DFT results

| crystal | symmetry | system | method | remark | result |
|---|---|---|---|---|---|
| Ni₃Co₃Ru₂Ta₂Ti₂ | R3m | - | MACE-MPA-0 (machine-learned potential) | - | formation energy -0.27 eV/atom |
| CoCu5 | C2/m | - | EAM (force field) | - | volume 11.7 Å³/atom |
| InGa3N2As2 | Cm | at 3 GPa | OFR2 | - | density of states within about 0.2 eV of the Fermi level 0.076 states/eV per atom |
| Y₈C₂BiPb₃ | Amm2 | - | DFT-PBEsol | - | formation energy -0.68 eV/atom |
| Ni₃SmB₂ | P6/mmm | - | MACE-MPA-0 (machine-learned potential) | doubtful: it relaxed to a cell whose proportions differ from the given one's by over 8% | lowest optical phonon at the zone centre (negative if imaginary) 125.0 cm⁻¹ |
| CuZrN2 | P3m1 | - | DFT-r2SCAN | - | density of states within about 0.2 eV of the Fermi level 0.938 states/eV per atom; mean Fermi velocity 2.387 10⁵ m/s; shear modulus (Hill average) 68.65 GPa; Young's modulus (Hill average) 184.1 GPa; elastic constant C11 321.1 GPa; elastic constant C12 170.3 GPa |
| In₈PdCe₂ | P4/mmm | - | DFT-PBEsol | - | volume 23.7 Å³/atom |
| MnTi₇B₈ | Cm | - | DFT-PBEsol | - | formation energy -0.86 eV/atom |